Calculated properties

Crystal  Symmetry  System  Theory  Remark  Result
polar orthorhombic (Pca21) ZrO2 with Sn on 25% of the cation sites  -  stress-free, one quasi-random Zr24Sn8O64 cell, uniform polarization reversal through the tetragonal structure  HSE06 on r2SCAN+rVV10 geometries  not checked against measurements  energy barrier for polarization reversal 38.6 meV per formula unit
Ta(CH₃)(a) → Ta(a) + CH₃(a) on the TaSi₂(10-12) surface terminated by Si  -  -  harmonic transition-state theory on rev-vdW-DF2  this method missed its lab check on barriers; an earlier saddle may be higher; no saddle, and the path may rise further  log₁₀ of the forward rate constant kf (s⁻¹) at 200 °C 6.6; log₁₀ of the forward rate constant kf (s⁻¹) at 300 °C 7.5; log₁₀ of the forward rate constant kf (s⁻¹) at 400 °C 8.1; log10(k_rev/s⁻¹) at 300 °C, per site at unit coverages 13.0
SiC (silicon carbide)  P6₃mc, hexagonal  single Shockley stacking fault (1SSF) (4,2) on the (0001) plane, 6H polytype, Zhdanov numbers counted towards the Si face  PBEsol on r2SCAN geometries  -  electron potential-energy step across the fault, towards the cation face 0.000 eV
O_i at an asymmetric Σ27 GB in bcc Mo ((1 -4 1)/(-11 -4 5), 35.4°)  -  site ranked 2 of 87 from the most stable by a learned potential, 0.79 solute atoms per nm²  r²SCAN  the solute changed the boundary's structure  shortest O-Mo contact 2.07 Å; Bader charge on the oxygen solute -1.25 e; atomic volume of the O solute (Voronoi) 11.4 Å³
nitrided SiO2 on the polar faces of 4H-SiC  -  Si atom (bonded to 1 H at 1.74 Å and 4 C at 1.90 to 2.00 Å; bonded to the added H; 3.1 Å into the 4H-SiC from the interface at the Si face (0001) of 4H-SiC) at interstitial H (charge -1; 2.5 Å into the 4H-SiC from the interface at the Si face (0001) of 4H-SiC) in a stack  r2SCAN ΔSCF on HSE06 geometries  atoms' shifts narrowly missed their lab check; one small model of the interface; the frozen core made Si's shifts 12% too large in test molecules  Si 2p core-level shift relative to the same atom in the defect-free structure -0.60 eV
isolated neutral Cl–Ti diatomic system  -  lowest electronic state found, head-on collision, by centre-of-mass energy  scalar-relativistic ωB97M-V  not checked against measurements  minimum interatomic separation R_min in a collision at 1 eV 1.640 Å; minimum interatomic separation R_min in a collision at 3 eV 1.575 Å; minimum interatomic separation R_min in a collision at 10 eV 1.428 Å; minimum interatomic separation R_min in a collision at 30 eV 1.215 Å; minimum interatomic separation R_min in a collision at 100 eV 0.933 Å; minimum interatomic separation R_min in a collision at 300 eV 0.708 Å
AlAs (aluminum arsenide)  -  Si at an interstitial site (Siᵢ), with the pure elements as reservoirs  HSE06  a lower state may be missing; not checked against measurements  formation energy ΔEf with the Fermi level at the center of the bandgap 3.88 eV; energetically most favorable charge state, Fermi level halfway between VBM and CBM 2 e; E_form at the VBM (q = +2) 1.79 eV; E_form at the VBM (q = 0) 4.33 eV; E_form at the VBM (q = -1) 6.33 eV
reaction cyclo[CCHCHCHCHCH]* → CHCHCHCHCHC* on Al-terminated γ-TiAl(110)  -  -  harmonic transition-state theory on RPBE//rev-vdW-DF2  -  log₁₀ of the forward rate constant kf (s⁻¹) at 200 °C -1.6; log₁₀ of the forward rate constant kf (s⁻¹) at 300 °C 0.7; log₁₀ of the forward rate constant kf (s⁻¹) at 400 °C 2.3; log10 kb(300 °C) in s⁻¹, backward reaction 4.0
gaseous CpH  -  10 Pa in 100 Pa of N2  unimolecular rate theory on PBE0-D3(BJ)  the same calculation in ωB97M-V missed its lab check on main-group rates; faster routes may be missing  log10 of an upper bound on the total one-step unimolecular decomposition rate in s⁻¹ at 100 °C -29.1; log10 of an upper bound on the total one-step unimolecular decomposition rate in s⁻¹ at 200 °C -19.3; log10 of an upper bound on the total one-step unimolecular decomposition rate in s⁻¹ at 300 °C -12.9; log10 of an upper bound on the total one-step unimolecular decomposition rate in s⁻¹ at 400 °C -8.4; T(k_tot,upper = 0.01 s⁻¹) for one-step unimolecular decomposition 625 °C
clean TiN(100) surface  -  ordered monolayer of the sulfonic acid C12H26O3S (R-SO3H → RSO3* + ½ H2, R = dodecyl), 4.48 molecules per nm², 2 per cell  r2SCAN+rVV10 on rev-vdW-DF2 geometries  this kind of calculation missed its lab check; such changes were mostly too negative  work function shift ΔΦ on coating 0.91 eV
(001)Si/Si₄O₅N₂ structure  -  O atom (bonded to 2 Si at 1.61 to 1.62 Å with an angle of 148°; 3.0 Å from the defect's centre; 2.6 Å into the amorphous Si4O5N2 from the interface) at an N dangling bond (backed by two Si) with S in place of the N (charge 0; 4.8 Å into the amorphous Si4O5N2 from the interface) in a stack  r2SCAN ΔSCF on HSE06 geometries  atoms' shifts narrowly missed their lab check; one small model of the interface  O 1s core-level shift relative to the same atom in the defect-free structure 0.06 eV
the gas-phase dissociation ScH2(OH)⁻ → ScH(OH)⁻ + H  -  -  ωB97M-V//ωB97X-D3(BJ)  not checked against measurements  ΔE_diss(0 K) 3.01 eV
CH₂C(O)O* + O* -> CHC(O)O* + OH* on Rh (211)  -  -  r2SCAN+rVV10//rev-vdW-DF2  not checked against measurements; the slab's lower magnetic state isn't used  ΔEr (each adsorbed species calculated separately) -0.18 eV
gas-phase oxidative addition Pt(CH3)2(cod) + NH3 → PtH(CH3)2(NH2)(cod)  -  cod: 1,5-cyclooctadiene  PBE0-D3(BJ)//ωB97X-D3(BJ)  the same calculation in ωB97M-V missed its lab check on transition metals' reaction enthalpies; the path may end in a higher isomer of the product  H(products) − H(reactants) at 298 K 131.9 kJ mol⁻¹
F⁻-mediated Si–N bond scission in aqueous solution at a Si(NH₂)-NH vertex of the Si₄(NH)₆ cage (silicon nitride cluster model, H on the other vertices)  -  3 further explicit waters, etchant at 1 mol/L, associative path  LC-ωPBE-D3(BJ)/SMD//B3LYP-D4  this method missed its lab check  free energy of the pre-reaction complex with respect to the isolated reactants at 25 °C 30.3 kJ mol⁻¹; Gibbs free energy of the first transition state (Si-F bond formation) relative to the separated reactants at 25 °C 57.1 kJ mol⁻¹; ΔG of the first intermediate (adduct) vs. separated reactants at 25 °C 40.6 kJ mol⁻¹; free energy of the hydrogen-transfer transition state TS2 with respect to the isolated reactants at 25 °C 52.5 kJ mol⁻¹; free energy of intermediate 2 (an adduct) with respect to the isolated reactants at 25 °C 46.9 kJ mol⁻¹; Gibbs energy of the third reaction intermediate (adduct) minus the summed Gibbs energies of the individual reactants at 25 °C 43.9 kJ mol⁻¹
adlayer of Me-amd on Al-terminated θ-CuAl2(001)  -  1.46 nm² cell, Me-amd: N,N'-dimethylacetamidinate  r2SCAN+rVV10//rev-vdW-DF2  not checked against measurements  E_f/adsorbate (mean) at 0.7 per nm², gas references CH₄, NH₃ and H₂ 2.89 eV; E_f/adsorbate (mean) at 1.4 per nm², gas references CH₄, NH₃ and H₂ 2.90 eV; E_f/adsorbate (mean) at 2.1 per nm², gas references CH₄, NH₃ and H₂ 2.94 eV; E_f/adsorbate (mean) at 2.7 per nm², gas references CH₄, NH₃ and H₂ 3.08 eV; E_f/adsorbate (mean) at 3.4 per nm², gas references CH₄, NH₃ and H₂ 3.27 eV